crystal & system & theory & remark & harmonic free energy of adsorption at 10 Pa (200 °C) [eV] & harmonic free energy of adsorption at 10 Pa (300 °C) [eV] & harmonic free energy of adsorption at 10 Pa (400 °C) [eV] \\
\hline
adsorbed CH₃C(CH₂)CH₃ on Al/Ni-terminated NiAl(110) & - & rev-vdW-DF2 & this method missed its lab check on binding energies & 0.65 & 0.88 & 1.10 \\
cod adsorbed on Al/Ir-terminated IrAl(110) & cod: 1,5-cyclooctadiene & optB88-vdW//rev-vdW-DF2 & the same calculation in rev-vdW-DF2 missed its lab check on binding energies & -0.19 & 0.11 & 0.41 \\
SiF₃CH₃(ads) on TaSi₂(10-12) with Si termination & - & r²SCAN+rVV10//rev-vdW-DF2 & the same calculation in rev-vdW-DF2 missed its lab check on binding energies & 0.79 & 1.01 & 1.23 \\
N₂ adsorbed on Si-terminated MnP-type RhSi(011) (axes b < a < c) & - & optB88-vdW//rev-vdW-DF2 & the same calculation in rev-vdW-DF2 missed its lab check on binding energies & 0.72 & 0.88 & 1.05 \\
NiCp2 adsorbed on Ni/Si-terminated NiSi(010) (axes b < a < c) & - & optB88-vdW//rev-vdW-DF2 & the same calculation in rev-vdW-DF2 missed its lab check on binding energies & -0.59 & -0.29 & 0.01 \\
Al(CH3)2Cp adsorbed on Al-terminated θ-CuAl2(001) & - & optB88-vdW//rev-vdW-DF2 & the same calculation in rev-vdW-DF2 missed its lab check on binding energies & 0.49 & 0.81 & 1.13 \\
HN(CH₃)₂(ads) on PtSi(011) (b < a < c setting) with outermost Si layer & - & optB88-vdW//rev-vdW-DF2 & the same calculation in rev-vdW-DF2 missed its lab check on binding energies & -0.35 & -0.10 & 0.16 \\
SiH₃Br(ads) on hex. MoSi₂(10-11) (Si-term.) & - & optB88-vdW//rev-vdW-DF2 & the same calculation in rev-vdW-DF2 missed its lab check on binding energies & 0.66 & 0.87 & 1.09 \\
CH₃NCH₂ on a C54 TiSi₂(131) surface terminated by both Si and Ti atoms (indexed with a < b < c) & - & RPBE//rev-vdW-DF2 & the same calculation in rev-vdW-DF2 missed its lab check on binding energies & 0.17 & 0.45 & 0.73 \\
Mo((CH3)3CN)2(N(CH3)2)2 adsorbed on Si-terminated Mo5Si3(110) & - & r²SCAN+rVV10//rev-vdW-DF2 & the same calculation in rev-vdW-DF2 missed its lab check on binding energies; some starts fell apart, so it may be short-lived & -0.70 & -0.32 & 0.06 \\
HCOOH adsorbed on the Mo (111) facet & - & optB88-vdW//rev-vdW-DF2 & the same calculation in rev-vdW-DF2 missed its lab check on binding energies & -0.52 & -0.27 & -0.01 \\
Al(C₂H₅)Br₂(ads) on Al₃Ti(110) with Al termination & - & r²SCAN+rVV10//rev-vdW-DF2 & the same calculation in rev-vdW-DF2 missed its lab check on binding energies; some starts fell apart, so it may be short-lived & -0.63 & -0.36 & -0.08 \\
CH₃OH(ads) on the mixed Sc–Si termination of ScSi(010) (unit cell edges c < a < b) & - & r²SCAN+rVV10//rev-vdW-DF2 & the same calculation in rev-vdW-DF2 missed its lab check on binding energies; the program warned about an electronic state & 0.14 & 0.37 & 0.60 \\
RhF3 adsorbed on Rh(111) & - & RPBE//rev-vdW-DF2 & the same calculation in rev-vdW-DF2 missed its lab check on binding energies; some starts fell apart, so it may be short-lived & -1.12 & -0.84 & -0.57 \\
HMe-amd adsorbed on Si-terminated NiSi2(111) & HMe-amd: N,N'-dimethylacetamidine & rev-vdW-DF2 & this method missed its lab check on binding energies & -0.03 & 0.25 & 0.52 \\
Al(CH₃CH(CH₂)CH₃)Cl₂ adsorbed at the Al/Rh-terminated (110) face of RhAl & - & optB88-vdW//rev-vdW-DF2 & the same calculation in rev-vdW-DF2 missed its lab check on binding energies & -0.70 & -0.42 & -0.14 \\
N(CH3)3 adsorbed on Ni-terminated δ-Ni2Si(100) (axes b < a < c) & - & RPBE//rev-vdW-DF2 & the same calculation in rev-vdW-DF2 missed its lab check on binding energies & 0.71 & 0.96 & 1.21 \\
IrI₃ adsorbed on the Ir (111) facet & - & RPBE//rev-vdW-DF2 & the same calculation in rev-vdW-DF2 missed its lab check on binding energies & -2.48 & -2.17 & -1.87 \\
CH4 adsorbed on Si-terminated NbSi2(10-12) & - & optB88-vdW//rev-vdW-DF2 & the same calculation in rev-vdW-DF2 missed its lab check on binding energies & 0.63 & 0.78 & 0.93 \\
atomic F on the mixed N/Ti-terminated TiN(100) surface & - & optB88-vdW//rev-vdW-DF2 & the same calculation in rev-vdW-DF2 missed its lab check on binding energies & -4.54 & -4.33 & -4.12 \\
Co(EtCp)2 adsorbed on Al/Co-terminated CoAl(110) & - & r²SCAN+rVV10//rev-vdW-DF2 & the same calculation in rev-vdW-DF2 missed its lab check on binding energies; the slab's lower magnetic state isn't used & -0.29 & 0.03 & 0.34 \\
SiH2F2 adsorbed on Co/Si-terminated CoSi(100) & - & RPBE//rev-vdW-DF2 & the same calculation in rev-vdW-DF2 missed its lab check on binding energies; some starts fell apart, so it may be short-lived & 0.54 & 0.78 & 1.01 \\
Ru(PhEt)(chd) adsorbed on Ru(10-11) & PhEt: ethylbenzene, chd: 1,3-cyclohexadiene & r²SCAN+rVV10//rev-vdW-DF2 & the same calculation in rev-vdW-DF2 missed its lab check on binding energies & -1.19 & -0.90 & -0.61 \\
cyclo[CH2CH2CH2CH2CH2] adsorbed on Al-terminated γ-TiAl(110) & - & optB88-vdW//rev-vdW-DF2 & the same calculation in rev-vdW-DF2 missed its lab check on binding energies & 0.68 & 0.90 & 1.12 \\